Computed values

crystal	symmetry	system	method	remark	result
cyclo[C(CHCH2)CHCHCHCH]* on Rh(111)	-	-	optB88-vdW//rev-vdW-DF2	the same calculation in rev-vdW-DF2 missed its lab check	formation energy (reference species: CH4(g), H2(g)) 5.14 eV
gas-phase ion-pair formation e⁻ + Zn(OH)(Me-amd) → Zn(OH)⁻ + Me-amd⁺ (rearranged) + e⁻	-	Me-amd: N,N'-dimethylacetamidinato	B2GP-PLYP-D3(BJ)//ωB97X-D3(BJ)	not checked against measurements	minimum energy thermochemically required for the reaction at 0 K 10.34 eV
gaseous AlH2(NMe3)	-	name: dihydrido(trimethylamine)aluminium	r2SCAN-D4//ωB97X-D3(BJ)	not checked against measurements	ionization energy without geometry relaxation 6.28 eV; IP_ad 5.38 eV; EA_adiab 0.13 eV; vertical detachment energy of the anion 0.50 eV
gaseous Ru(Me-amd)(CO)2	-	name: dicarbonyl(N,N'-dimethylacetamidinato)ruthenium	r2SCAN-D4//ωB97X-D3(BJ)	not checked against measurements	ionization energy without geometry relaxation 7.15 eV; vertical electron affinity EA_v 1.49 eV; EA_adiab 1.73 eV; vertical detachment energy of the anion 1.89 eV
W_4 on bare β-Mo2N-type tetragonal W2N(001)	-	unreacted on the surface	RPBE	the same calculation in r2SCAN+rVV10 missed its lab check; rests on an intact structure that is metastable against reacting with the surface; the surface is metastable, as it has a lower form	energy of the heaped or upright form less the flat-lying form 0.73 eV
CsCl-type NiAl(110) / 4 atomic planes of bcc W(110) / CsCl-type NiAl(110) junction	-	bottom layer first, near-coincidence cell with 4, 6 and 4 surface unit cells, strain no more than 2.9%, twist angles between neighbouring crystals' close-packed directions θ1 = 16°, θ2 = 16°	LAK + Landauer transport	the same calculation in r2SCAN missed its lab check on sharp joins of pure metals; an idealized interface	resistance-area product 2.65 fΩ m²; R̄ 73.5 %; G/A (Landauer) 0.2769 ×10¹⁵ S/m²
self-trapped holes (a peroxide at charge +2) in amorphous In2O3	-	mean over sites at the top of the valence band	DD-PBE0	a learned potential made the glass; not checked against measurements, and a related check on crystals missed	(2+/0) transition level below the conduction band 1.30 eV; (2+/0) transition level above the valence band 1.31 eV
InGaZnO4 (amorphous, low density, 5.24 g/cm³)	-	O atom (neighbours Ga at 1.86 Å (which has 3 O), Ga at 1.88 Å (4 O), In at 2.08 Å (5 O); 2.97 Å from the defect) at an O vacancy (charge +1; the missing O was bonded to 2 In and 1 Ga; nearest metals Ga at 1.8 Å, In at 2.3 Å, In at 2.4 Å, Ga at 3.2 Å and In at 3.4 Å)	r2SCAN	a learned potential made the glass; this form is never the stable one in HSE06	local s spin magnetization inside the PAW sphere 0.005 electrons; p-projected spin density integrated over the atomic PAW sphere 0.040 electrons
reaction Mo(C6H6)2* → Mo(cyclo[CCHCHCHCHCH])(C6H6)* + H* on Mo(110) precovered with 4.6 H per nm²	-	1.75 nm² of surface per periodic cell	optB88-vdW//rev-vdW-DF2	the same calculation in rev-vdW-DF2 missed its lab check on clean surfaces' barriers	forward activation barrier from the adsorbed reactant 0.84 eV; transition-state energy relative to that on the clean surface, both referenced to the gas phase 0.21 eV
gas-phase reaction CH3CN → CH2CN + H	-	-	r2SCAN+rVV10//PBE0-D3(BJ)	-	ΔH_298K of reaction 374.8 kJ/mol
BaTiSe3	P63/mmc	r2SCAN structure	PBEsol + Boltzmann transport with a constant relaxation time	the same calculation in r2SCAN missed its lab check on Hall coefficients for a constant mean free path; without dispersion, so weakly bound layers or chains may lie too far apart; so anisotropic that a polycrystal's value can lie far from the mean	ordinary RH at 295 K (H ∥ a, low-field limit, negative if electron-like) 4.81 ×10⁻¹⁰ m³/C; 295 K low-field ordinary Hall coefficient (B along c, electrons negative, holes positive) 100 ×10⁻¹⁰ m³/C; directionally averaged low-field Hall coefficient R0 at T = 295 K 36.6 ×10⁻¹⁰ m³/C
SbO⁺ + OH⁻ channel in the electron-impact ion-pair dissociation of gas-phase SbO(OH)	-	-	B2GP-PLYP-D3(BJ)//ωB97X-D3(BJ)	not checked against measurements	minimum energy thermochemically required for the reaction at 0 K 9.85 eV